Simulation summary

We ran HSE06 hybrid DFT on NaSrInF6 (space group #149) (under an applied pressure of 2.5 GPa) and found that its theoretical bandgap energy is 7.9 eV.

We ran HSE06 hybrid DFT on ScYInGa (space group #99) (with the lattice vectors of LaYInGa) and found that its theoretical bandgap energy is 0.0 eV.

We ran HSE06 hybrid DFT on ordered PbHf0.5Ti0.5O3 (space group #8) and found that its theoretical bandgap energy is 2.9 eV.

When BaSrCaWO6 (space group Cm) is calculated with AM05, the theoretical bandgap energy is 3.0 eV.

We ran r2SCAN meta-GGA on Pt4Ni (space group #12) and found that its theoretical bandgap energy is 0.0 eV.

We ran TASK on wolframite NiWO4 (-1% isotropic strain within the (001) plane) (remark: not the ground state) and found that its theoretical bandgap energy is 1.5 eV. Measurements on unstrained NiWO4 (wolframite, P2/c) find a band gap of 2.97 eV.

We ran GW (G₀W₀@r2SCAN) on Ag2Al2SO3 (space group #7) and found that its theoretical bandgap energy is 2.4 eV.

When SrSb2 (space group P21/m) is calculated with HSE06 hybrid DFT (remark: doubtful), the theoretical bandgap energy is 0.4 eV.

We ran HSE06+D3(BJ) on LuScCF2 (space group #12) and found that its theoretical bandgap energy is 1.7 eV.

When SrO2 (space group C2/c) is calculated with HSE06 hybrid DFT, the theoretical bandgap energy is 5.0 eV.

When ordered Ba0.25Sr0.25Ca0.5NiSi (space group #107) is calculated with HSE06 hybrid DFT, the theoretical bandgap energy is 0.0 eV.

We ran revTPSS on TiRhCuGa (space group #216) and found that its theoretical bandgap energy is 0.0 eV.

When Cs2FCl (space group #166) is calculated with HSE06 hybrid DFT, the theoretical bandgap energy is 6.3 eV.

We ran HSE06 hybrid DFT on Pd7Cd (space group #225) (+2.4% uniaxial strain parallel to [110]) and found that its theoretical bandgap energy is 0.0 eV.

When Sr2ZnAl3 (space group #8) is calculated with HSE06 hybrid DFT, the theoretical bandgap energy is 0.0 eV.

When LaTi2Ir3 (space group P4/mmm) is calculated with LDA (VWN), the theoretical bandgap energy is 0.0 eV.